scheelite-type lead tungstate (I4_1/a) was studied in a calculation of effective masses (r²SCAN on HSE06+D3's structure, without spin-orbit coupling), where its hole effective mass in the lightest direction equals 1.25 m0, its highest hole effective mass in any crystal direction equals 3.75 m0, its splitting between the top two valence bands at the VBM equals 0.59 eV, its minimum energy separation to the next conduction band for states near the CBM equals 0.39 eV and its smallest separation ΔE_min to the next band for near-edge hole states equals 0.17 eV.
PbMg(BO3)2 (R-3) was studied in a calculation of effective masses (r²SCAN on HSE06+D3's structure, without spin-orbit coupling), where its hole effective mass in the lightest direction equals 2.34 m0, its highest hole effective mass in any crystal direction equals 33.63 m0, its splitting between the top two valence bands at the VBM equals 0.31 eV, its minimum energy separation to the next conduction band for states near the CBM equals 4.53 eV and its smallest separation ΔE_min to the next band for near-edge hole states equals 0.01 eV.